First-principles data

Compound, Case, Method, Remark, Mo 3d5/2 core-level binding energy relative to EF (calibrated against one experimental peak) [eV], Mo 3d5/2 core-level shift with respect to the substrate line [eV]
Mo(110) with one threefold-site O atom per two top-layer Mo atoms (2×1 periodicity), "surface Mo atom (bonded to O and 10 Mo, and to O of the adsorbate; 1.1 Å below the adsorbate-free surface's top heavy atom; one of 4 alike) beside reacted H2O2 (split into 2 × OH (on Mo)), surface coverage 0.89 nm⁻²", RPBE ΔSCF on r2SCAN+rVV10 geometries, other products may be lower, 228.08, 0.19